Simulation summary

When the (001) surface of Mg6Ge2Si (space group Immm) is calculated with r²SCAN, the surface energy σ is 0.88 J/m2.
When Fe2Ge3O8 (space group C2/m) is calculated with r²SCAN+U, the rigidity modulus is 63 GPa and the Young's modulus is 168 GPa.
We ran r²SCAN+rVV10 on AgZn2AlTe4 (space group I-42m, #121) and found that its cell volume per atom is 29.2 Å^3/atom.
We ran r²SCAN on Mn5Ga3Ge2 (space group Cmcm, #63) and found that its rigidity modulus is 51 GPa and its Young's modulus is 120 GPa.
When the (110) Th3B2C3 surface (space group P2/m, #10) is calculated with GGA-PBEsol, the surface energy σ is 1.16 J/m2.
When HfZr2Sn4Sb2 (space group C2, #5) is calculated with HSE06 with spin-orbit coupling, the calculated band-gap energy is 0.00 eV.
When CuNiSe2 (space group P-1, #2) is calculated with r²SCAN, the average potential for lithium uptake down to 0.05 V is 1.66 V, the Li storage capacity down to 0.05 V is 430 mAh/g and the volume change on Li uptake down to 0.05 V is 92 %.
When GaP (F-43m) is measured, the cohesive energy is 697 kJ/mol, or 3.61 eV per atom (heats of formation). When GaP (zinc blende, F-43m) is measured, the density is 4.138 g/cm³. When hexagonal gallium phosphide is calculated with r²SCAN+rVV10, the D_calc is 4.16 g cm⁻³, the decomposition energy (negative if stable) is 10 meV/atom and the cohesive energy is 3.79 eV atom⁻¹.
When the (530) surface of Na2AuBi (space group Cmcm) is calculated with r²SCAN (remark: may be polar), the surface energy σ is 0.44 J/m2.
We ran r²SCAN on KLiTe (space group P4/nmm, #129) and found that its D_calc is 3.20 g cm⁻³, its decomposition energy (negative if stable) is -57 meV/atom and its cohesive energy is 2.83 eV atom⁻¹.
We ran r²SCAN+U on Na2MgMnO4 (space group P2/m, #10) and found that its reduction potential vs. Li is 1.91 V and its first-step Li uptake capacity is 57 mAh/g.
When clinohedrite (CaZnSiO4·H2O) is calculated with r²SCAN+rVV10, the formation energy per atom is -2.33 eV atom⁻¹.
When CrOF (space group Pmmn, #59) is calculated with r²SCAN+U+rVV10, the calculated band-gap energy is 2.44 eV.
We ran r²SCAN on the (100) CaPtGe surface (space group P2_13, #198) and found that its surface energy σ is 1.00 J/m2.
We ran PBEsol+DMFT at 600 K with a fixed double counting, paramagnetic on MnFeB2 (space group Amm2) and found that its calculated paramagnetic-phase band gap from dynamical mean-field theory is 0.0 eV, its largest DMFT instantaneous on-site magnetic moment (z component) is 2.38 μ_B and its long-time local moment from DMFT is 1.54 μ_B.
We ran PBEsol+DMFT at 600 K with a fixed double counting, paramagnetic on FeRh5Al6 (space group P-3m1) (double counting: fixed, bands: pbesol, kelvin: 600) and found that its calculated paramagnetic-phase band gap from dynamical mean-field theory is 0.0 eV, its DMFT mass enhancement is 1.31, its electronic specific heat coefficient γ per formula unit from dynamical mean-field theory is 7.9 mJ/(mol K²), its largest persistent on-site moment along one axis in the paramagnetic DMFT solution is 0.28 μ_B and its largest DMFT instantaneous on-site magnetic moment (z component) is 1.64 μ_B.
In experiments on Tl2O3 (Ia-3), the formation enthalpy is -93.3 kcal/mol (298 K). We ran r²SCAN on thallium(III) oxide (space group R-3c, #167) and found that its formation energy per atom is -0.76 eV atom⁻¹.
Experiment gives Bi2O3 (P21/c) a formation enthalpy of -574 kJ/mol (monoclinic, 298 K). We ran r²SCAN on α-bismuth oxide and found that its formation energy per atom is -1.28 eV atom⁻¹.
We ran r²SCAN with the coupling to phonons on NdNiSn (space group Pnma, #62) and found that its linear specific heat coefficient at the r2SCAN level is 8.88 mJ/(mol K²).
In experiments on LiI (NaCl type, Fm-3m), the formation enthalpy is -64.6 kcal/mol (298 K). We ran r²SCAN on lithium iodide (space group P6_3mc, #186) and found that its formation energy per atom is -1.39 eV atom⁻¹.
When BaSr2Y2Cu2PtO10 (space group Cm, #8) is calculated with r²SCAN+U+rVV10, the calculated band-gap energy is 1.86 eV.
When Sr3SiO (space group Pnma) is calculated with r²SCAN, the K_0 is 50 GPa.
Measurements on NaCl (phase not stated) find a surface energy of 0.3 J/m² (single crystal, 77 K, fracture surface energy, in liquid nitrogen). When the (11-20) sodium chloride surface (space group P6_3/mmc, #194) is calculated with r²SCAN, the surface energy σ is 0.20 J/m2.
We ran r²SCAN on the (011) surface of Zr5Rh (space group Cmcm) and found that its surface energy σ is 1.87 J/m2.